First-principles data

Compound, Space group, Case, Method, Result
Ge1 Se2 Sr1, #14, -, r²SCAN, volume per atom 28.5 A^3/atom
Hf1 O4 Sn1, #13, -, r2SCAN+rVV10, energy separation to the next conduction band at the CBM 1.22 eV; minimum VB1–VB2 splitting over states near the VBM 0.01 eV; smallest principal effective mass of holes 2.49 m_0; hole effective mass in the heaviest direction 3.48 m_0; energy separation between the VBM and the opposite-spin valence band edge 0.00 eV; energy separation between the highest and second-highest valence bands at the VBM k-point 0.24 eV
Ni1 Se7 Ta2, #12, "(100) facet, ISPIN = 1", r2SCAN+rVV10, surface energy per unit area 0.20 J/m²
Co1 Mo1 Si1, #62, -, r²SCAN, bulk modulus 250 GPa